DFT results

B substituting for Si at the Σ3 (111)[1-10] symmetric tilt grain boundary in diamond-cubic Si, q = 0, 1 solute atom per 1.16 nm²
functional: hybrid DFT (HSE06)
remark: not checked against measurements; a carrier is delocalized, so it depends on the cell's size
segregation energy from a substitutional site in bulk Si (negative if bound) (most stable site): -0.01 eV